Task: estimate the r2SCAN-D4//ωB97X-D3(BJ) result for the pre-reactive complex for gas-phase ligand exchange between Ti(CH3)Cl3 and AlH(CH3)2 to form TiHCl3 and Al(CH3)3 (singlet) (remark: not checked against measurements).
Answer: 298 K enthalpy referenced to the isolated reactants -88.2 kJ mol⁻¹

Q: What does r2SCAN+rVV10 on rev-vdW-DF2 geometries give for an ordered monolayer of the amine C6H7N (R-NH2 → RNH2*, R = phenyl) on clean Ta-terminated θ-TaN(0001) (3.84 molecules per nm², 2 per cell) (remark: this kind of calculation missed its lab check; such changes were mostly too negative; a ring has leant over, and binds through its carbons)?
A: The work function shift ΔΦ on coating is -2.53 eV.

Task: estimate the r2SCAN ΔSCF result for S substituting for P adjacent to Zn substituting for Ga in GaP (charge 0, atom: S with 3 Ga at 2.40 to 2.41 Å and 1 Zn at 2.49 Å, part of the defect) (remark: such values missed their lab check, which had only other elements; one k-point can split like atoms by about 0.3 eV).
Answer: S 2p BE shift referenced to the sulfur-on-phosphorus defect with charge +1 -0.49 eV, S 2p initial-state CLS vs. S_P (q = +1) -0.55 eV and final-state relaxation contribution to the S 2p BE shift (reference: S on the P sublattice at charge +1) 0.06 eV

Q: What does HSE06 give for Sc substituting for Al adjacent to Ti substituting for Al in AlN (charge -1, spin 1, about Cs symmetry, nucleus: Al with 4 N at 1.86 to 1.90 Å, 2.92 Å from the atom with the most spin, mean of 2 alike)?
A: The e²qQ/h of ²⁷Al is -2.38 MHz, the electric field gradient asymmetry parameter is 0.74, the integrated spin magnetization in the atom's Voronoi volume is 0.023 electrons, the s contribution to the site's PAW-sphere spin magnetisation is 0.001 electrons, the p-projected spin magnetization within the atom's PAW sphere is 0.001 electrons and the d-orbital spin population in the atom's PAW sphere is 0.004 electrons.

Q: What does BEEF-vdW on rev-vdW-DF2 geometries give for an ordered monolayer of the amine C4H11N (R-NH2 → RNH2*, R = butyl) on pristine (10-10) surface of wurtzite ZnO (4.47 molecules per nm², 3 per cell) (remark: this kind of calculation missed its lab check; such changes were mostly too negative)?
A: The work function change upon coating (vacuum level shift, no band bending) is -2.57 eV.

Q: What does r²SCAN give for Zr substituting for Ga adjacent to an O-site vacancy in β-Ga2O3 [C2/m, #12] (on the Ga site with 6 O neighbours at a mean 2.00 Å and the O site with 3 Ga neighbours at a mean 1.87 Å, net spin 0 μB at charge +1 and 1 μB at charge 0) (remark: the pair isn't bound at some charges; one charge would lose its carrier to a band; the host also self-traps holes; such energies were too low in their lab check)?
A: The vertical photoluminescence energy for hole capture at charge 0 is 1.98 eV.

Q: What does CCSD(T)//ωB97X-D3(BJ) give for the gas-phase ion-pair formation e⁻ + ZnH(NMe2) → ZnH⁻ + NMe2⁺ (rearranged) + e⁻ (remark: not checked against measurements)?
A: The 0 K thermochemical threshold energy is 8.09 eV.

Q: What does GGA-PBEsol give for the band of the Si-O stretch of OH bonded to Si (mixed with the motion of the slab's own bonds; 4 modes per cell) at the reacting site before the step Mg-O-H* + HfCl4 → Mg-O-HfCl3* + HCl (earlier: MgCp2 binds at O-H and loses Cp as CpH, then H2O replaces the grafted group's Cp with OH, releasing CpH) on α-cristobalite SiO2(101) slab bearing 4.9 single silanols (≡Si-OH) per square nanometer of surface (1.6 nm² cell) (remark: other bonds also changed, which the equation doesn't show)?
A: The avg. bond length (stretching bonds) is 1.647 Å.

Task: estimate the PBEsol ΔSCF on r2SCAN+rVV10 geometries result for a Si atom (bonded to 4 H, and to 2 Cu of the surface) of intact adsorbed SiH4 on bare Cu(100) (coverage 0.99 per nm²) (remark: not checked against measurements; at best metastable, as a reacted form is lower).
Answer: XPS chemical shift of Si 2p3/2 vs. Si bonded to 4 H in SiH4(g) (adsorbate-free surface work function added) -2.29 eV

Task: estimate the ωB97M-V//ωB97X-D3(BJ) result for the gas-phase dissociation LaCl2(OEt)⁻ → LaCl(OEt) + Cl⁻ (remark: not checked against measurements).
Answer: energy change on dissociation at 0 K 2.73 eV

Task: estimate the optB88-vdW//rev-vdW-DF2 result for hydrogen loss from adsorbed SiH3CH3 (SiH3CH3* → SiH2CH3* + H*) on the Mo/Si-terminated (110) slab of tetragonal MoSi2 (remark: the same calculation in rev-vdW-DF2 missed its lab check; an earlier saddle may be higher).
Answer: intrinsic activation energy of the surface step, from the adsorbed reactant 0.01 eV and saddle-point energy with respect to the gaseous reactant -1.20 eV

Q: What does ωB97M-V//ωB97X-D3(BJ) give for the gas-phase dissociative electron attachment e⁻ + CuCl(NH3) → Cu(NH3)⁻ (as loosely held pieces) + Cl (remark: not checked against measurements)?
A: The 0 K thermochemical threshold energy is 4.20 eV.

Q: What does r2SCAN+rVV10 give for a 6-atom Au cluster on the hydroxylated m-HfO2 (-111) surface, with terminal and bridging OH coverages of 2.3 and 2.3 nm⁻² (unreacted with the surface) (remark: this method missed its lab check; rests on an intact structure that is metastable against reacting with the surface; the flat form isn't level)?
A: The energy difference between heaped or upright and flat-lying structures (former minus latter) is 0.13 eV.

Q: What does r2SCAN on HSE06 geometries give for Si on the Hf site adjacent to Y substituting for Hf in hafnon (HfSiO4) (charge -2, spin 1/2, about C1 symmetry, nucleus: O with 2 Si at 1.65 to 1.70 Å and 1 Y at 2.39 Å, 1.7 Å from the atom with the most spin) (remark: in a test radical the isotropic part was over 25% off the all-electron value)?
A: The isotropic hyperfine parameter a for ¹⁷O is -64.1 MHz and the electron–nuclear dipolar coupling constant T for ¹⁷O (A∥ = A_iso + 2T) is -7.06 MHz.

Q: What does PBE0-D3(BJ)//ωB97X-D3(BJ) give for the gas-phase dissociative ionization e⁻ + Hf(SMe)4 → Hf(SMe)3 + SMe⁺ (rearranged) + 2 e⁻ (remark: not checked against measurements)?
A: The 0 K thermochemical threshold energy is 11.95 eV.

Q: What does HSE06 give for interstitial F in amorphous Ga-Zn oxide (Ga:Zn = 2:1) (at a site where it rests at charge -1 as a fluoride ion, with F bonded to Ga at 1.92 Å, Zn at 2.09 Å, Fermi level at the conduction band minimum, against ½F2) (remark: a learned potential made the glass; not checked against measurements; one site in one model)?
A: The formation energy in charge state -1 is -3.74 eV.

Task: estimate the rev-vdW-DF2//r2SCAN+rVV10 result for the ligand transfer F* + In(CH3)3 → CH3* + InF(CH3)2, which hands CH3 to a top Si atom (originally bonded to 3 N and 1 F) on F/NH-terminated β-Si3N4(0001) (6.0 F/nm², 6.0 NH/nm²) (1.50 nm² cell) (remark: r2SCAN+rVV10 missed its lab check on barriers; a higher saddle may lie on the way).
Answer: activation barrier relative to the adsorbed state 1.76 eV, relative energy of the transition state, with the separated reactants as zero 1.30 eV, E_TS − E_products(ads) 1.65 eV and overall barrier including desorption (largest rise from any state to a later one) 1.76 eV

Q: What does PBEsol on HSE06 geometries give for Sc substituting for Ga adjacent to a Ga-site vacancy in GaN (charge -2, spin 1/2, about C1 symmetry, nucleus: Ga with 4 N at 1.92 to 1.96 Å, 1.92 Å from the atom with the most spin, the lower in isotropic coupling's size of 2 such) (remark: the isotropic part lacks core polarization)?
A: The isotropic hyperfine parameter a(⁶⁹Ga) is -78.3 MHz and the axial hyperfine coupling constant b of ⁶⁹Ga (with A∥ = a + 2b) is 1.20 MHz.

Q: What does ωB97M-V//ωB97X-D3(BJ) give for the gas-phase dissociative ionization e⁻ + W(vtms)(CO)4 → W(CO)4 + SiMe3(vinyl)⁺ + 2 e⁻ (vtms: vinyltrimethylsilane) (remark: not checked against measurements)?
A: The 0 K thermochemical threshold energy is 11.20 eV.

Q: What does r2SCAN molecular dynamics give for one impact of a neutral 25 eV Xe atom on bare TiN(100) slab (incident along the normal, aimed at a point 0.1 Å from the highest Ti atom, on a line that passes 0.10 Å from Ti 0.2 Å below the top and 0.10 Å from N 2.2 Å below the top, slab at 0 K, depths below the host's highest atom, negative above it) (remark: one trajectory, not a mean)?
A: The kinetic energy of the projectile at t = 1.3 fs is 25.03 eV, the kinetic energy of the projectile at t = 11.6 fs is 25.05 eV, the kinetic energy of the projectile at t = 22.3 fs is 25.03 eV, the kinetic energy of the projectile at t = 33 fs is 24.54 eV, the kinetic energy of the projectile at t = 44.1 fs is 19.87 eV and the kinetic energy of the projectile at t = 51.8 fs is 10.88 eV.

Task: estimate the r2SCAN+rVV10 on r2SCAN geometries result for one impact of a neutral 25 eV He atom on bare W(100) surface (incident along the normal, on a line that passes 1.45 Å from W at the top and 1.35 Å from W 1.5 Å below the top, slab at 0 K, at the moment of the greatest force on the projectile) (remark: not checked against measurements; one trajectory, not a mean).
Answer: E_pot − E_pot(slab at rest, projectile at ∞) 19.30 eV

Q: What does r²SCAN give for a freestanding [110]-oriented nanowire, 1.28 nm in diameter, of Al3Hf [I4/mmm, #139] (D022 structure, 42 atoms per repeat, as Al31Hf11) (remark: this method missed its lab check on elements' work functions)?
A: The work function is 3.99 eV.

Task: estimate the r2SCAN on r2SCAN+rVV10 geometries result for one CO molecule in a-GeSe2 (at one cell's lowest site, centred 1.74 Å from the nearest atom of the undisturbed glass, closest contact C to Se 3.22 Å) (remark: not checked against measurements; a learned potential made the glass; counted from a lower form of the glass).
Answer: gas insertion energy E_ins (w.r.t. the free gas, negative for binding) -0.07 eV

Task: estimate the r²SCAN result for the F-43m phase of AlSb with Zn-for-Al substitution at 6.25% of the Al positions (doping level 1.1×10²¹ cm⁻³) (periodic array of neutral dopants, at the undoped r2SCAN+rVV10 lattice, no spin-orbit coupling) (remark: the same calculation in HSE06 missed its lab check).
Answer: optical (conductivity) effective mass of holes 0.437 mₑ and bare free-carrier plasmon energy 1.84 eV

Q: What does r²SCAN give for Au on Pd's site in amorphous Pd80Si20 (mean over sites) (remark: this method missed its lab check; a learned potential made the glass; sites were chosen for an easy hop of the host's atom)?
A: The vacancy-hop activation energy relative to Pd self-diffusion (migration barrier difference minus binding energy) is -0.21 eV.

Task: estimate the r2SCAN+rVV10//rev-vdW-DF2 result for the reaction NiCp2* → Ni(Cp)* + (Cp)* on Al-terminated Ni2Al3(10-11) (remark: the same calculation in rev-vdW-DF2 missed its lab check; may include the slab's own magnetism; DFT didn't follow the whole path; the saddle is mainly another motion than the bond's breaking).
Answer: intrinsic activation energy of the surface step, from the adsorbed reactant 1.00 eV and saddle-point energy with respect to the gaseous reactant -0.60 eV

Task: estimate the harmonic transition-state theory on optB88-vdW//rev-vdW-DF2 result for CH3CHCH2* → CH2CHCH2* + H* on Si-terminated IrSi(011) (b < a < c) with 15.3 Si nm⁻² preadsorbed (1.57 nm² cell) (remark: the same calculation in rev-vdW-DF2 missed its lab check on clean surfaces' barriers; the surface itself rearranges; the barrier may be too high, as the path starts above the reactants' lowest state; the layer is metastable).
Answer: lg(k_fwd/s⁻¹) at 200 °C -2.4, lg(k_fwd/s⁻¹) at 300 °C 0.4 and lg(k_fwd/s⁻¹) at 400 °C 2.3

Task: estimate the DLPNO-CCSD(T)/CBS//B3LYP-D4 plus ωB97M-V/SMD solvation result for In(OH)2(H2O)–PH2 + H2O (aqueous In–P cleavage, InP cluster model) (2 further explicit waters, in pure water, hydrolysis) (remark: this method missed its lab check; includes the metal's uptake of water; the metal may hold too few waters).
Answer: G_rel(TS2) at 25 °C (In–P bond rupture, isolated reactants = 0) 41.4 kJ mol⁻¹ and ΔG of the product complex vs. separated reactants (25 °C) 31.0 kJ mol⁻¹

Task: estimate the ωB97M-V/SMD//B3LYP-D4 result for aqueous Sc-N scission with HF as the etching species (Sc(OH)F(H2O)-NHSc(OH)2(H2O) cluster for ScN) (3 further explicit waters, etchant at 1 mol/L, a path on which the metal first binds the new group) (remark: this method missed its lab check; the metal has fewer neighbors than in many solids, so may react far more easily than its film; the metal may hold too few waters; ωB97M-V's barriers on metals are below measured ones; forms with a further bridge, which can be much lower, were left out).
Answer: ΔG‡ at 25 °C (maximum rise in G from the reactants or any prior minimum) 41.9 kJ mol⁻¹ and per-bond log10 TST rate (rate in s⁻¹) for 1 M etchant at T = 25 °C 5.4

Task: estimate the PBEsol + non-self-consistent spin-orbit coupling on rescaled r2SCAN geometries result for an isolated 0.42 nm thick (10-11) slab of Re [P63/mmc, #194] (4 atomic layers, both faces Re-terminated and cut 0.35 Å above the next layer, 300 K, current along [11-2-3]) (remark: not checked against measurements; very sensitive to the Fermi level).
Answer: width-normalized ballistic conductance 3.06 G₀/nm, area-normalized ballistic conductance 0.565 ×10¹⁵ S/m², area-normalized ballistic conductance relative to bulk 0.572 and bulk-normalized conductivity (CRTA, same τ as bulk) 0.193

Task: estimate the r²SCAN result for the H interstitial adjacent to the H interstitial in CuAu-I ordered InGaAs2 (In and Ga in alternate (001) planes (the real alloy is mostly random), charge 0, Cs symmetry, atom: one of the defect's two H, with 1 H as neighbours).
Answer: largest eigenvalue of the on-site force-constant matrix (all other atoms held fixed) 33.4 eV/Å², intermediate principal value of the onsite force-constant tensor Φ_ii (all other atoms clamped) 0.72 eV/Å², minimum principal value of the onsite force-constant tensor Φ_ii (all other atoms clamped) 0.67 eV/Å² and harmonic ZPE(H) − ZPE(D) 53 meV

Q: What does r2SCAN with semicore states give for an O atom (bonded to 1 In and 2 Zn at 1.92 to 2.07 Å) in amorphous indium zinc oxide with an atomic In:Zn ratio of 1:2 (defect-free, quenched sample 3) (remark: such values missed their lab check; a learned potential made the glass)?
A: The C_Q (e²qQ/h) of ¹⁷O is 4.43 MHz.